{"formula": "gas-phase dissociative ionization e⁻ + CHCl=CHCl → CHClCCl⁺ + H + 2 e⁻", "case": "parent molecule: (Z)-1,2-dichloroethylene", "xc": "B2GP-PLYP-D3(BJ)//ωB97X-D3(BJ)", "remark": "this method's mean absolute error is over its lab check's limit", "thermochemical threshold energy at 0 K [eV]": 13.22}
{"formula": "the gas-phase dissociative ionization e⁻ + SiHBrI2 → SiHBrI + I⁺ + 2 e⁻", "xc": "PBE0-D3(BJ)//ωB97X-D3(BJ)", "remark": "not checked against measurements", "thermochemical threshold energy at 0 K [eV]": 13.34}
{"formula": "gas-phase dissociative electron attachment e⁻ + GeMe3(NCO) → GeMe2(NCO) + CH3⁻", "xc": "ωB97M-V//ωB97X-D3(BJ)", "remark": "not checked against measurements", "thermochemical threshold energy at 0 K [eV]": 3.37}
{"formula": "the gas-phase ion-pair formation e⁻ + ZrCl4(C2H4) → ZrCl3(C2H4)⁺ + Cl⁻ + e⁻", "xc": "ωB97M-V//ωB97X-D3(BJ)", "remark": "not checked against measurements", "thermochemical threshold energy at 0 K [eV]": 7.63}
{"formula": "fragmentation of gaseous Rh(NO) into Rh⁻ and NO upon electron attachment", "xc": "PBE0-D3(BJ)//ωB97X-D3(BJ)", "remark": "not checked against measurements; an atom's spin-orbit lowering may be too small", "thermochemical threshold energy at 0 K [eV]": 1.51}
{"formula": "electron-impact fragmentation of WFCl₃ gas into the cation WFCl₂⁺ and the atomic anion Cl⁻", "xc": "CCSD(T)//ωB97X-D3(BJ)", "remark": "not checked against measurements; a ground state's spin is unsure", "thermochemical threshold energy at 0 K [eV]": 8.50}
{"formula": "the gas-phase dissociative electron attachment e⁻ + Mo(NtBu)Cl2 → Mo(NtBu)Cl + Cl⁻", "xc": "r2SCAN-D4//ωB97X-D3(BJ)", "remark": "not checked against measurements", "thermochemical threshold energy at 0 K [eV]": 0.69}
{"formula": "the gas-phase dissociative ionization e⁻ + MoCpCl → MoCl⁺ + Cp + 2 e⁻", "xc": "r2SCAN-D4//ωB97X-D3(BJ)", "remark": "not checked against measurements", "thermochemical threshold energy at 0 K [eV]": 11.91}